Relaxed structures from a DFT study of SiH3SiH2SiH2 adsorbed on Si-terminated C54-TiSi2(111) precovered with 10.3 CH3 per nm²

They can include metastable forms and reference structures, such as a clean host or a free molecule. Learned potentials proposed many of the starting structures, and made any amorphous part.

A slab (C14H49Si51Ti24), relaxed in rev-vdW-DF2 with the first 30 atoms held:
138
Lattice="11.8869 0 0 -3.2621 11.4608 0 0 0 27.5" pbc="T T F"
Si 0.07 2.651 6
Si 6.014 2.651 6
Si 2.945 6.471 6
Si 8.889 6.471 6
Si -0.123 10.292 6
Si 5.82 10.292 6
Si 3.042 1.896 6.934
Si 8.986 1.896 6.934
Si -0.026 5.716 6.934
Si 5.917 5.716 6.934
Si 2.849 9.536 6.934
Si 8.792 9.536 6.934
Ti 5.072 0.384 7.256
Ti 11.016 0.384 7.256
Ti 2.004 4.204 7.256
Ti 7.947 4.204 7.256
Ti -1.065 8.024 7.256
Ti 4.879 8.024 7.256
Ti -0.968 3.448 8.19
Ti 4.975 3.448 8.19
Ti 1.907 7.269 8.19
Ti 7.85 7.269 8.19
Ti -1.162 11.089 8.19
Ti 4.782 11.089 8.19
Si 1.062 1.936 8.512
Si 7.005 1.936 8.512
Si 3.937 5.757 8.512
Si 9.88 5.757 8.512
Si 0.868 9.577 8.512
Si 6.812 9.577 8.512
Si 4.031 1.223 9.407
Si 6.915 4.994 9.44
Si 3.788 8.813 9.423
Si 9.935 1.231 9.475
Si 0.962 5.015 9.461
Si -2.166 8.862 9.452
Si 5.772 7.245 9.641
Si 2.915 3.421 9.695
Si -0.155 7.255 9.73
Si 2.705 11.058 9.658
Si 8.632 11.128 9.714
Si 8.928 3.451 9.816
Si -0.209 10.321 10.47
Si 5.667 10.286 10.521
Si 6.055 2.762 10.567
Si -0.016 2.65 10.769
Si 2.837 6.509 10.787
Si 8.767 6.558 10.762
Ti 7.856 1.051 11.045
Ti 4.858 4.931 10.96
Ti 1.786 8.829 11.023
Ti 7.671 8.83 11.048
Ti 2.121 1.174 11.1
Ti -1.08 5.059 11.057
Ti 4.781 7.973 11.808
Ti 5.068 0.375 11.854
Ti 10.684 0.367 11.891
Ti 1.981 4.271 11.917
Ti -1.191 8.13 11.913
Si 4.062 2.723 12.117
Ti 8.007 4.143 12.062
Si 6.718 6.379 12.177
Si -2.357 10.533 12.206
Si 0.767 6.453 12.285
Si 3.692 10.217 12.313
Si 10.629 3.165 12.807
Si -0.108 10.564 12.947
H 1.735 1.554 13.023
Si 6.386 2.309 13.102
Si 6.055 9.864 13.053
C 2.427 2.427 13.227
H 9.28 8.652 13.219
Si 8.886 1.748 13.297
Si 9.79 5.923 13.284
H 3.26 7.835 13.501
H 1.781 3.261 13.614
H 4.704 6.737 13.71
H -0.28 8.45 13.702
C 0.452 7.603 13.802
C 9.254 7.712 13.842
H 11.13 0.33 13.915
C 6.902 5.497 13.923
C -3.059 11.208 13.912
H 7.474 4.523 14.023
H 8.175 7.682 14.044
C 2.934 10.691 14.023
H 2.087 11.42 14.028
H 2.951 2.126 14.147
H 1.361 8.139 14.108
H 5.885 5.214 14.216
C 3.758 7.098 14.166
H 0.936 0.396 14.403
C -0.3 3.145 14.485
Si 2.654 5.574 14.466
H 2.553 9.782 14.506
H 0.325 2.252 14.569
H 4.487 3.854 14.585
H 0.33 4.035 14.606
H 0.077 7.019 14.649
H 8.609 10.365 14.582
H 7.31 6.14 14.712
H 3.706 11.133 14.66
H -2.118 7.938 14.789
C -0.191 10.621 14.904
C 6.128 2.213 15.032
H 4.017 7.616 15.101
C 9.061 1.389 15.181
H 5.073 1.984 15.234
C 9.846 5.402 15.157
H 3.051 0.203 15.263
H 10.887 3.117 15.323
C 3.815 4.331 15.3
H 9.446 4.393 15.302
H -1.082 10.108 15.292
H 0.696 10.145 15.341
H 10.102 1.13 15.416
H 8.452 0.532 15.495
H 6.719 1.435 15.514
H 6.369 3.168 15.521
Si 6.141 9.326 15.452
H -1.04 5.442 15.605
H 6.531 7.877 15.59
H 9.208 6.094 15.724
H 8.776 2.25 15.803
H 3.244 3.545 15.821
H 4.418 4.851 16.064
C 1.708 5.996 16.096
H 1.26 6.994 16.177
H 7.262 10.04 16.165
H 0.943 5.249 16.358
H 3.069 9.18 16.658
H 2.482 5.932 16.88
Si 4.459 9.516 17.105
H 4.41 10.904 17.671
H 5.003 6.59 18.14
Si 5.066 7.956 18.748
H 6.468 8.198 19.203
H 4.165 7.978 19.942

A slab (C14H49Si51Ti24), relaxed in rev-vdW-DF2 with the first 30 atoms held:
138
Lattice="11.8869 0 0 -3.2621 11.4608 0 0 0 27.5" pbc="T T F"
Si 0.07 2.651 6
Si 6.014 2.651 6
Si 2.945 6.471 6
Si 8.889 6.471 6
Si -0.123 10.292 6
Si 5.82 10.292 6
Si 3.042 1.896 6.934
Si 8.986 1.896 6.934
Si -0.026 5.716 6.934
Si 5.917 5.716 6.934
Si 2.849 9.536 6.934
Si 8.792 9.536 6.934
Ti 5.072 0.384 7.256
Ti 11.016 0.384 7.256
Ti 2.004 4.204 7.256
Ti 7.947 4.204 7.256
Ti -1.065 8.024 7.256
Ti 4.879 8.024 7.256
Ti -0.968 3.448 8.19
Ti 4.975 3.448 8.19
Ti 1.907 7.269 8.19
Ti 7.85 7.269 8.19
Ti -1.162 11.089 8.19
Ti 4.782 11.089 8.19
Si 1.062 1.936 8.512
Si 7.005 1.936 8.512
Si 3.937 5.757 8.512
Si 9.88 5.757 8.512
Si 0.868 9.577 8.512
Si 6.812 9.577 8.512
Si 4.031 1.224 9.407
Si 6.915 4.996 9.441
Si 3.788 8.814 9.424
Si 9.935 1.23 9.476
Si 0.962 5.016 9.461
Si -2.166 8.862 9.452
Si 5.772 7.246 9.641
Si 2.914 3.421 9.694
Si -0.155 7.256 9.73
Si 2.704 11.058 9.657
Si 8.632 11.128 9.715
Si 8.928 3.45 9.815
Si -0.209 10.321 10.47
Si 5.667 10.285 10.524
Si 6.055 2.764 10.564
Si -0.016 2.65 10.769
Si 2.837 6.51 10.786
Si 8.768 6.559 10.762
Ti 7.854 1.051 11.043
Ti 4.858 4.932 10.961
Ti 1.787 8.832 11.025
Ti 7.671 8.831 11.05
Ti 2.121 1.174 11.099
Ti -1.08 5.059 11.057
Ti 4.78 7.976 11.81
Ti 5.066 0.375 11.853
Ti 10.684 0.366 11.891
Ti 1.981 4.273 11.917
Ti -1.191 8.131 11.913
Si 4.058 2.723 12.114
Ti 8.008 4.146 12.059
Si 6.718 6.381 12.175
Si -2.356 10.533 12.205
Si 0.765 6.454 12.284
Si 3.692 10.221 12.324
Si 10.632 3.166 12.808
Si -0.107 10.565 12.949
H 1.737 1.557 13.024
Si 6.386 2.312 13.089
Si 6.054 9.863 13.064
C 2.428 2.43 13.229
H 9.282 8.652 13.221
Si 8.888 1.749 13.291
Si 9.792 5.923 13.284
H 3.258 7.823 13.465
H 1.781 3.264 13.615
H -0.279 8.452 13.701
H 4.718 6.761 13.752
C 0.452 7.604 13.801
C 9.256 7.712 13.843
H 11.132 0.332 13.914
C 6.904 5.496 13.919
C -3.057 11.211 13.91
H 7.477 4.522 14.018
H 8.178 7.682 14.048
C 2.938 10.683 14.04
H 2.092 11.412 14.047
H 2.952 2.13 14.149
H 1.362 8.139 14.106
H 5.886 5.212 14.21
C 3.751 7.112 14.165
H 0.938 0.401 14.399
C -0.301 3.144 14.487
Si 2.657 5.58 14.465
H 2.558 9.771 14.518
H 0.326 2.252 14.571
H 4.493 3.864 14.581
H 0.327 4.035 14.612
H 0.077 7.02 14.648
H 8.614 10.369 14.581
H 7.31 6.138 14.709
H 3.71 11.12 14.68
H -2.113 7.937 14.79
C -0.192 10.622 14.906
C 6.13 2.221 15.015
H 3.964 7.662 15.094
C 9.06 1.381 15.174
H 5.075 1.993 15.224
C 9.844 5.401 15.157
H 3.055 0.204 15.264
H 10.885 3.112 15.324
C 3.822 4.34 15.297
H 9.445 4.39 15.3
H -1.086 10.113 15.293
H 0.693 10.143 15.344
H 10.101 1.125 15.413
H 8.452 0.515 15.469
H 6.721 1.439 15.489
H 6.378 3.171 15.509
Si 6.156 9.322 15.467
H -1.042 5.441 15.607
H 6.547 7.872 15.583
H 9.203 6.091 15.722
H 8.765 2.233 15.804
H 3.255 3.553 15.821
H 4.427 4.862 16.058
C 1.707 5.997 16.094
H 1.254 6.992 16.174
H 7.296 10.031 16.153
H 0.946 5.246 16.354
H 3.095 9.243 16.72
H 2.48 5.938 16.878
Si 4.505 9.48 17.169
H 7.037 1.093 17.802
H 4.826 8.36 18.117
Si 4.562 11.457 18.441
H 9.233 0.465 18.611
H 3.98 11.202 19.794

A slab (C14H49Si51Ti24), relaxed in rev-vdW-DF2 with the first 30 atoms held:
138
Lattice="11.8869 0 0 -3.2621 11.4608 0 0 0 27.5" pbc="T T F"
Si 0.07 2.651 6
Si 6.014 2.651 6
Si 2.945 6.471 6
Si 8.889 6.471 6
Si -0.123 10.292 6
Si 5.82 10.292 6
Si 3.042 1.896 6.934
Si 8.986 1.896 6.934
Si -0.026 5.716 6.934
Si 5.917 5.716 6.934
Si 2.849 9.536 6.934
Si 8.792 9.536 6.934
Ti 5.072 0.384 7.256
Ti 11.016 0.384 7.256
Ti 2.004 4.204 7.256
Ti 7.947 4.204 7.256
Ti -1.065 8.024 7.256
Ti 4.879 8.024 7.256
Ti -0.968 3.448 8.19
Ti 4.975 3.448 8.19
Ti 1.907 7.269 8.19
Ti 7.85 7.269 8.19
Ti -1.162 11.089 8.19
Ti 4.782 11.089 8.19
Si 1.062 1.936 8.512
Si 7.005 1.936 8.512
Si 3.937 5.757 8.512
Si 9.88 5.757 8.512
Si 0.868 9.577 8.512
Si 6.812 9.577 8.512
Si 4.02 1.214 9.411
Si 6.921 4.998 9.443
Si 3.798 8.818 9.426
Si -2.167 8.864 9.439
Si 9.934 1.22 9.497
Si 0.96 5.012 9.456
Si 5.774 7.241 9.639
Si 2.916 3.417 9.696
Si -0.148 7.261 9.734
Si 2.709 11.054 9.658
Si 8.636 11.137 9.712
Si 8.931 3.446 9.819
Si 6.054 2.766 10.546
Si -0.244 10.31 10.496
Si 5.671 10.295 10.561
Si -0.02 2.642 10.785
Si 2.832 6.509 10.779
Si 8.769 6.553 10.765
Ti 4.861 4.931 10.966
Ti -1.078 5.056 11.039
Ti 1.794 8.845 11.03
Ti 7.676 8.823 11.038
Ti 7.85 1.064 11.054
Ti 2.118 1.174 11.127
Ti 5.067 0.356 11.847
Ti 4.772 7.974 11.8
Ti 1.974 4.273 11.914
Ti -1.186 8.113 11.909
Ti 10.719 0.343 11.99
Ti 7.984 4.149 12.048
Si 4.058 2.723 12.087
Si -2.298 10.496 12.054
Si 6.712 6.39 12.176
Si 0.759 6.448 12.273
Si 3.761 10.227 12.356
Si 10.639 3.176 12.816
Si -0.109 10.566 12.989
H 1.748 1.566 13.077
Si 6.327 2.324 13.082
Si 6.189 9.783 13.118
C 2.46 2.435 13.225
H 9.299 8.642 13.222
Si 8.866 1.799 13.305
Si 9.775 5.891 13.267
H 3.211 7.816 13.418
H 1.843 3.285 13.625
H -0.297 8.452 13.691
H 4.658 6.771 13.777
C 0.432 7.602 13.783
C 9.27 7.686 13.815
C 6.862 5.523 13.931
H 7.438 4.552 14.035
H 8.193 7.661 14.02
H 3.003 2.14 14.135
H 1.341 8.139 14.086
C 3.1 10.637 14.12
H 5.841 5.236 14.205
C 3.684 7.135 14.161
H 2.225 11.317 14.157
C -0.261 3.297 14.456
H 0.321 4.226 14.503
Si 2.598 5.607 14.477
Si 8.476 11.384 14.48
H 0.414 2.443 14.561
H 4.446 3.919 14.584
H 0.055 7.023 14.631
H 2.79 9.703 14.609
H 1.13 0.695 14.737
H 7.262 6.167 14.725
H 9.029 9.998 14.682
H 3.886 11.108 14.719
H -2.104 7.893 14.766
C -0.029 10.56 14.931
C 5.959 2.178 14.989
H 5.896 8.113 15.013
C 6.178 9.171 14.955
H 4.888 1.966 15.114
H 3.867 7.721 15.073
C 8.853 1.707 15.212
C 9.782 5.408 15.154
H 3.281 0.128 15.32
H -0.916 3.276 15.329
C 3.769 4.377 15.305
H 9.432 4.385 15.325
H 0.851 10.017 15.296
H -0.933 10.09 15.338
H 7.171 9.275 15.414
H 6.502 1.367 15.472
H 9.896 1.753 15.535
H 6.186 3.108 15.528
H 8.446 0.77 15.609
H -1.123 5.522 15.633
H 5.466 9.749 15.565
H 8.322 2.546 15.676
H 9.094 6.085 15.676
H 3.213 3.578 15.822
H 4.366 4.902 16.071
C 1.646 6.032 16.102
H 1.211 7.036 16.183
H 0.871 5.295 16.36
Si 11.217 0.098 16.819
H 2.416 5.954 16.888
H -0.41 1.491 17.326
H -2.459 8.762 17.293
H 6.578 11.2 17.292
H -1.059 10.616 17.942
Si -2.467 10.11 17.956
H 9.022 9.902 19.383

A slab (C14H49Si51Ti24), relaxed in rev-vdW-DF2 with the first 30 atoms held:
138
Lattice="11.8869 0 0 -3.2621 11.4608 0 0 0 27.5" pbc="T T F"
Si 0.07 2.651 6
Si 6.014 2.651 6
Si 2.945 6.471 6
Si 8.889 6.471 6
Si -0.123 10.292 6
Si 5.82 10.292 6
Si 3.042 1.896 6.934
Si 8.986 1.896 6.934
Si -0.026 5.716 6.934
Si 5.917 5.716 6.934
Si 2.849 9.536 6.934
Si 8.792 9.536 6.934
Ti 5.072 0.384 7.256
Ti 11.016 0.384 7.256
Ti 2.004 4.204 7.256
Ti 7.947 4.204 7.256
Ti -1.065 8.024 7.256
Ti 4.879 8.024 7.256
Ti -0.968 3.448 8.19
Ti 4.975 3.448 8.19
Ti 1.907 7.269 8.19
Ti 7.85 7.269 8.19
Ti -1.162 11.089 8.19
Ti 4.782 11.089 8.19
Si 1.062 1.936 8.512
Si 7.005 1.936 8.512
Si 3.937 5.757 8.512
Si 9.88 5.757 8.512
Si 0.868 9.577 8.512
Si 6.812 9.577 8.512
Si 0.989 5.01 9.431
Si -2.126 8.86 9.405
Si 3.985 1.222 9.471
Si 9.913 1.208 9.467
Si 6.846 5.043 9.49
Si 3.818 8.781 9.46
Si -0.18 7.238 9.625
Si 8.833 3.46 9.702
Si 2.73 11.065 9.703
Si 8.642 11.093 9.71
Si 2.967 3.47 9.792
Si 5.87 7.263 9.831
Si 5.907 2.639 10.521
Si 0.047 2.727 10.546
Si -0.261 10.355 10.501
Si 8.805 6.473 10.568
Si 2.814 6.468 10.746
Si 5.693 10.295 10.706
Ti -1.033 4.969 10.921
Ti 1.69 8.786 10.989
Ti 7.798 8.873 11.012
Ti 2.03 1.178 11.196
Ti 7.978 1.193 11.185
Ti 4.907 4.876 11.372
Ti -1.172 8.065 11.775
Ti 4.955 0.369 11.873
Ti 10.838 0.421 11.938
Ti 7.849 4.374 11.876
Ti 4.677 7.896 11.93
Ti 1.877 4.216 11.969
Si 0.721 6.478 12.142
Si 9.866 2.844 12.153
Si 3.603 10.217 12.156
Si -2.318 10.313 12.392
Si 8.433 7.032 12.782
Si 3.651 2.418 12.914
Si 0.314 2.428 13.035
Si 6.113 2.642 12.956
Si 0.084 10.054 12.967
H 8.058 0.946 13.215
C 9.114 0.553 13.293
Si 6.626 8.52 13.304
Si 6.297 5.998 13.375
H 5.737 10.938 13.517
Si 3.739 5.673 13.568
H 2.322 7.878 13.696
C 9.366 3.763 13.808
H -1.064 7.58 13.819
H 4.042 8.353 13.76
H 5.455 0.076 13.95
H 8.424 4.373 13.874
C 0.858 5.648 13.901
C 3.021 10.774 13.924
H 1.342 4.635 13.996
C 3.312 7.519 14.004
H 10.17 4.446 14.102
C 9.779 7.28 14.118
H 9.425 1.041 14.248
H -0.18 5.456 14.201
C -2.926 10.86 14.15
H 8.004 11.421 14.199
H 2.622 9.91 14.463
H 3.837 11.21 14.511
H 9.257 3.007 14.604
H 1.077 0.025 14.658
H 2.664 1.091 14.702
H 1.32 6.279 14.671
H 9.925 6.354 14.692
C 3.324 1.966 14.77
H 9.428 8.059 14.81
H 8.79 9.962 14.756
C 6.474 2.495 14.855
C 0.139 9.818 14.896
C 0.072 2.509 14.953
H 7.474 2.847 15.122
H 3.365 7.562 15.104
H 0.709 8.902 15.124
H 6.396 1.456 15.193
C 6.547 9.024 15.154
H 4.225 1.645 15.305
H 11.036 1.98 15.257
H -0.008 3.544 15.315
C 6.657 5.826 15.272
H -0.873 9.684 15.3
H 6.572 10.115 15.277
H 2.821 2.726 15.373
H 5.746 3.077 15.428
C 3.74 5.066 15.396
H 7.724 6.043 15.438
H 0.611 10.657 15.425
H 0.907 2.035 15.479
H 4.321 4.161 15.574
H 5.592 8.673 15.574
H 6.46 4.83 15.672
H 2.704 4.861 15.706
H 7.357 8.595 15.762
H 6.088 6.548 15.869
H 4.123 5.855 16.055
H 4.72 11.393 16.773
Si 9.103 0.937 16.935
H 8.61 10.77 17.179
H 8.539 1.97 17.88
Si 7.557 11.305 18.109
H 6.038 8.544 18.404
H 11.523 0.806 19.018
Si 6.742 9.478 19.34
H 7.815 8.697 20.033
H 5.754 9.934 20.362

A slab (C14H42Si48Ti24), relaxed in rev-vdW-DF2 with the first 30 atoms held:
128
Lattice="11.8869 0 0 -3.2621 11.4608 0 0 0 27.5" pbc="T T F"
Si 0.07 2.651 6
Si 6.014 2.651 6
Si 2.945 6.471 6
Si 8.889 6.471 6
Si -0.123 10.292 6
Si 5.82 10.292 6
Si 3.042 1.896 6.934
Si 8.986 1.896 6.934
Si -0.026 5.716 6.934
Si 5.917 5.716 6.934
Si 2.849 9.536 6.934
Si 8.792 9.536 6.934
Ti 5.072 0.384 7.256
Ti 11.016 0.384 7.256
Ti 2.004 4.204 7.256
Ti 7.947 4.204 7.256
Ti -1.065 8.024 7.256
Ti 4.879 8.024 7.256
Ti -0.968 3.448 8.19
Ti 4.975 3.448 8.19
Ti 1.907 7.269 8.19
Ti 7.85 7.269 8.19
Ti -1.162 11.089 8.19
Ti 4.782 11.089 8.19
Si 1.062 1.936 8.512
Si 7.005 1.936 8.512
Si 3.937 5.757 8.512
Si 9.88 5.757 8.512
Si 0.868 9.577 8.512
Si 6.812 9.577 8.512
Si 4.027 1.238 9.401
Si 6.909 4.997 9.437
Si 3.764 8.794 9.446
Si 9.921 1.233 9.48
Si 0.965 5.028 9.464
Si -2.168 8.852 9.454
Si 2.72 11.042 9.646
Si 2.908 3.426 9.695
Si 5.765 7.249 9.661
Si -0.146 7.271 9.747
Si 8.631 11.125 9.7
Si 8.92 3.46 9.833
Si 5.613 10.229 10.414
Si -0.219 10.327 10.463
Si 6.067 2.763 10.585
Si -0.01 2.669 10.772
Si 2.824 6.54 10.794
Si 8.763 6.557 10.774
Ti 4.852 4.947 10.941
Ti 7.673 8.836 11.041
Ti 7.821 0.973 11.148
Ti 2.119 1.179 11.109
Ti -1.077 5.067 11.069
Ti 1.79 8.899 11.112
Ti 5.007 0.439 11.725
Ti 4.758 8.009 11.849
Ti 10.779 0.452 11.857
Ti 1.979 4.284 11.927
Ti -1.189 8.124 11.938
Si 4.065 2.754 12.126
Ti 7.959 4.123 12.083
Si 6.699 6.381 12.185
Si -2.33 10.528 12.234
Si 0.766 6.463 12.292
Si 5.876 10.18 12.693
Si 10.63 3.177 12.822
Si 3.444 10.193 12.772
Si -0.024 10.534 12.93
H 1.746 1.53 13.027
Si 6.374 2.2 13.143
C 2.42 2.424 13.221
H 9.291 8.644 13.247
Si 8.908 1.731 13.319
Si 9.75 5.907 13.287
H 4.66 6.573 13.536
H 1.755 3.241 13.609
H 3.307 7.779 13.655
C 0.438 7.575 13.832
H -0.299 8.419 13.752
H 11.15 0.32 13.917
C 6.855 5.484 13.94
C 9.223 7.7 13.86
H 7.422 4.507 14.048
H 8.139 7.703 14.041
C -3.09 11.128 13.951
H 2.953 2.135 14.139
H 1.348 8.108 14.137
H 5.835 5.199 14.219
C 3.856 6.978 14.184
H 0.914 0.247 14.513
C -0.307 3.122 14.509
Si 2.687 5.509 14.505
H 0.319 2.226 14.575
H 8.472 10.266 14.555
H 4.471 3.732 14.68
H 0.323 4.008 14.654
H 7.258 6.128 14.732
H 0.074 6.966 14.666
C 3.281 10.146 14.712
H -2.153 7.905 14.815
C -0.088 10.657 14.875
H 2.677 9.28 15.02
C 6.129 2.077 15.062
H 4.317 7.404 15.09
H 2.798 11.038 15.119
H 3.111 0.248 15.194
C 9.087 1.268 15.178
C 9.803 5.367 15.157
H 4.263 10.023 15.193
H 5.084 1.811 15.273
H 10.874 3.074 15.341
H 9.413 4.352 15.293
H -0.949 10.116 15.295
H 0.828 10.239 15.306
H 8.496 0.373 15.412
H 10.132 1.036 15.418
C 3.788 4.229 15.371
H 6.76 1.312 15.515
H 6.346 3.032 15.563
H -1.083 5.414 15.605
H 9.158 6.048 15.729
H 8.763 2.084 15.841
H 3.185 3.46 15.882
H 4.386 4.736 16.148
C 1.738 6.016 16.11
H 1.407 7.06 16.166
H 0.878 5.37 16.34
H 2.464 5.864 16.926
